First-principles data

When dissociation of adsorbed Al(CH₃)I into adsorbed AlI and CH₃ on the (101) surface of θ-CuAl₂, Al/Cu-terminated is calculated with optB88-vdW//rev-vdW-DF2 (remark: this method puts whole depositions too far uphill), the reaction energy (each species adsorbed separately) is 0.21 eV.

We ran HSE06 on r2SCAN geometries on an O atom (bonded to 1 In and 3 Zn; 3.28 Å from the defect) at an O vacancy (charge +2; the missing O was bonded to 1 In and 3 Zn; nearest metals Zn at 2.2 Å, Zn at 2.2 Å, In at 2.6 Å, Zn at 2.6 Å and Zn at 3.5 Å) in a-InZnO (In:Zn = 1:3) (remark: such values missed their lab check; a learned potential made the glass) and found that its quadrupole coupling C_Q of ¹⁷O is 2.66 MHz.

We ran r2SCAN meta-GGA on substitutional zinc on the indium site in bixbyite indium oxide [Ia3̄] (indium site with C2 site symmetry, charge +3, 2 unpaired electrons) (remark: rough, as an atom is too loosely held to be harmonic; sensitive to a small gap between the defect's levels) and found that its stretching force constant between Zn and O (the 2 nearest O) is 6.7 eV/Å², its stretching force constant between Zn and O (the 3rd to 4th nearest O) is 4.3 eV/Å² and its stretching force constant between Zn and O (the 5th to 6th nearest O) is 1.0 eV/Å².

We ran CCSD(T) with measured sublimation enthalpies and rev-vdW-DF2's formation energy of the solid on the reaction 5 ScCp3(g) + 3 SiCl4(g) + 27/2 H2(g) → Sc5Si3(s) + 15 CpH(g) + 12 HCl(g) and found that its reaction enthalpy at 298 K is 20.48 eV.